1. pristine Ag(111), ordered monolayer of the amine C18H39N (R-NH2 → RNH2*, R = octadecyl), packing density 3.97 molecules/nm², 2 per supercell: rev-vdW-DF2 (remark: this kind of calculation missed its lab check; not every molecule is bonded to the surface) monolayer thickness (from the uncoated surface's top atom to the molecules', not counting H) 17.8 Å